Simulation summary

crystal	symmetry	system	theory	remark	result
ZrPdAs	P63/mmc	Ti substituting for Zr (site 1 of 2), 1 in 16	PET-OMat-S (machine-learned potential)	-	substitution energy 1.0 eV
Co$_2$Ge	#129	(001) surface plane, slab thickness = 11.7 Å	r²SCAN	-	electronic DOS in a window of about ±0.2 eV centered on the Fermi energy 0.759 states/eV per atom; spin polarization near the Fermi level -35.29 %; largest atomic spin magnetic moment 1.644 μB
ordered MoSe$_{1.5}$Te$_{0.5}$	#187	Cl replacing Te, substitution level 1/6	BEEF-vdW	doubtful	total spin moment per cell 0.210 μB; largest atomic spin magnetic moment 0.052 μB
Hf$_4$PdCu	#123	(110) surface plane, slab thickness = 11.2 Å	PBEsol	-	surface formation energy 2.0 J m⁻²
anti-CdI2-type Ti$_2$O	-	S replacing O, substitution level 1/9	r²SCAN	-	electronic DOS in a window of about ±0.4 eV centered on the Fermi energy 0.396 states/eV per atom
Y2NiZn	P4/mmm	(110) surface, 7.2 Å film	r²SCAN	-	surface formation energy 1.2 J m⁻²
NbMo$_2$CrN$_4$	#156	O replacing N (next to 6 Mo), substitution level 1/16	PBEsol	-	electronic DOS in a window of about ±0.4 eV centered on the Fermi energy 0.537 states/eV per atom
Sc$_6$InAl$_5$	#12	-	SCAN	-	electronic DOS in a window of about ±0.4 eV centered on the Fermi energy 0.503 states/eV per atom
CsCrTe$_2$	#160	neutral vacant Cr site, relative to the pure elements, supercell of 28 atoms	LDA	doubtful: it includes the strain energy of another functional's geometry	formation enthalpy 1.6 eV
TiPo	P63/mmc	(11-20) surface, 9.3 Å film	r²SCAN	-	⟨d$_{NN}$⟩ 2.774 angstrom; slab thickness d between the centres of the outermost atoms 8.134 angstrom; shortest interatomic distance 2.664 angstrom
RhIr$_2$Te$_6$	#12	(100) surface plane, slab thickness = 10.0 Å	r²SCAN	-	electronic DOS in a window of about ±0.2 eV centered on the Fermi energy 0.470 states/eV per atom
YPd$_2$Au$_8$	#12	(100) surface plane, slab thickness = 7.2 Å	PBEsol	-	surface formation energy 1.4 J m⁻²
V$_2$CrGaO$_6$	#146	Mn replacing vanadium (site 1 of 2), substitution level 1/8	r2SCAN+rVV10	-	substitution energy 1.2 eV
Bi$_2$S$_2$Se	#71	(010) surface plane, slab thickness = 11.1 Å	PBEsol	-	surface formation energy 0.2 J m⁻²
ordered Sn$_{0.0625}$Si$_{0.4375}$Ge$_{0.5}$	#115	Pb replacing Si (site 3 of 4), substitution level 1/14	r²SCAN	-	lattice parameter along the a axis 3.999 angstrom; unit-cell parameter c 22.69 angstrom; ⟨d⟩ from the doped site to its 4 NNs 2.640 angstrom; volumetric strain based on volume per atom 2.424 %
PdZn$_7$	#225	Al replacing Zn (next to 12 Zn), substitution level 1/28	HSE06	-	electronic DOS in a window of about ±0.4 eV centered on the Fermi energy 0.245 states/eV per atom
Sc2FeSiSn	C2/m	neutral Si interstitial, 30-atom cell	LDA	-	electronic DOS in a window of about ±0.4 eV centered on the Fermi energy 0.671 states/eV per atom
Ca2LaNi	P4mm	(110) surface, 10.0 Å film	r²SCAN	-	surface formation energy 0.6 J m⁻²
ordered In$_{0.6}$Al$_{0.4}$P$_{0.6}$As$_{0.4}$	#44	-	HSE06	-	lattice parameter along the a axis 4.096 angstrom; lattice parameter b 4.106 angstrom; unit-cell parameter c 29.06 angstrom; density ρ 4.357 g/cm3; ⟨d$_{NN}$⟩ 2.490 angstrom; shortest interatomic distance 2.407 angstrom
Bi$_2$InSb$_3$Te$_9$	#156	neutral F in an interstitial position, 45 atoms per supercell	PBE0	doubtful: the k-mesh, or the interpolation on it, may be too coarse	computed largest spacing between adjacent energy levels near the Fermi level 0.351 eV; computed E$_{gap}$ (HOMO-LUMO) 0.351 eV
CsCuF$_3$	#127	-	EV93	-	magnetic moment 0.1 μ_B/atom
Ga$_3$N$_2$P	#157	(10$\bar{1}$0) surface plane, slab thickness = 5.1 Å	r²SCAN	-	surface formation energy 1.0 J m⁻²
SrPd5Bi2	Immm	(001) surface, 5.7 Å film	r²SCAN	-	surface formation energy 1.0 J m⁻²
SnO	-	N replacing O in a sheet, 5.56% N substitution	PBEsol	-	work function 5.0 eV